Computed values

Compound  Symmetry  System  Theory  Remark  Result
triclinic Cu1 F2 O6 S2  P-1, no. 2  -  r2SCAN+rVV10  -  ω_max 1369 1/cm; highest Γ-point LO phonon wavenumber 1369 1/cm; average phonon wavenumber 493 1/cm; θD (from mean phonon frequency) 947 K; largest phonon band gap 202 1/cm; zero-point vibrational energy (ZPVE) 91.8 meV/atom
monoclinic Li1 O7 P2 V1  P2_1, no. 4  -  r2SCAN+U and HSE06  -  C11 155 GPa; C12 41.7 GPa; C13 48.0 GPa; C22 120 GPa; C23 52.4 GPa; C33 132 GPa
orthorhombic As3 Ga5 S3  Pmm2, no. 25  -  HSE06 + SOC  -  equilibrium electron-hole pair density of the undoped crystal at 900 K 5.6e+14 per cm³
monoclinic Ag2 Ba1 Ge1 S2 Se2  C2, no. 5  -  DFT-r2SCAN  -  RI for light linearly polarised in the direction θ = 60° (from z), φ = 0° (from x) 2.428; RI for light linearly polarised in the direction θ = 30° (from z), φ = 180° (from x) 2.586; index of refraction for b-polarized light 2.659
triclinic O12 Sc2 Se4 Sr1  P-1, no. 2  -  DFT-HSE06  -  high-frequency dielectric constant 3.19; RI 1.79; refractive index anisotropy (Δn) 0.129; reflectivity below the band gap 0.080; clamped-ion polarisability 29.1 Å³ per formula unit
orthorhombic magnesium zinc fluoride (MgZnF4)  Pnc2, no. 30  -  DFT-r2SCAN  -  C44 60.2 GPa; C55 40.9 GPa; C66 51.8 GPa
cubic As1 O6 Sr2 Y1  Fm-3m, no. 225  -  DFT-r2SCAN  has imaginary modes; without LO-TO splitting  highest Γ-point phonon frequency 815 1/cm
rhombohedral Al1 B6 Bi1 O18 Sr6  R-3, no. 148  at a temperature of 300 K  DFT-r2SCAN  -  ω at 50% κph accumulation (100 nm grains) 53 1/cm; ω at 90% κph accumulation (100 nm grains) 187 1/cm
rhombohedral B6 Ba2 Mg1 O12  R-3, no. 148  electrons in the conduction band  HSE06 + SOC  -  thermopower at 600 K for a doping level of 1e+18 cm⁻³ -507 μV K⁻¹; thermopower at 600 K for a doping level of 1e+19 cm⁻³ -311 μV K⁻¹; thermopower at 600 K for a doping level of 1e+20 cm⁻³ -135 μV K⁻¹; thermopower at 600 K for a doping level of 1e+21 cm⁻³ -71 μV K⁻¹
monoclinic platinum tin oxide (PtSnO4)  P2/m, no. 10  -  DFT-HSE06  -  high-frequency dielectric constant 5.49; RI 2.34; refractive index anisotropy (Δn) 0.398; reflectivity below the band gap 0.161; clamped-ion polarisability 9.87 Å³ per formula unit
Ca2MgBiSb  Cmc21  holes  HSE06 + SOC  -  maximum PF/τ at room temperature 2.1 ×10¹⁰ W/(m K² s); maximum PF/τ at 600 K 7.6 ×10¹⁰ W/(m K² s); maximum PF/τ at 900 K 15 ×10¹⁰ W/(m K² s)
orthorhombic Ag2 Ge1 Se4 Sr1  I222, no. 23  hole transport  HSE06 + SOC  -  thermopower at 900 K for a doping level of 1e+18 cm⁻³ 402 μV K⁻¹; thermopower at 900 K for a doping level of 1e+19 cm⁻³ 312 μV K⁻¹; thermopower at 900 K for a doping level of 1e+20 cm⁻³ 137 μV K⁻¹